DFT results

r2SCAN run on alpha-F2Pb (0 0 1), film thickness 3.8 Å finished: average distance from each atom to its closest neighbor = 2.288 Å, film thickness t from the outermost nuclear positions = 2.053 Å, minimum distance between any two atoms = 2.244 Å
LDA run on CGe3 (11-20) [P3m1, no. 156], film thickness 3.6 Å finished: average distance from each atom to its closest neighbor = 1.992 Å, film thickness t from the outermost nuclear positions = 2.927 Å, minimum distance between any two atoms = 1.849 Å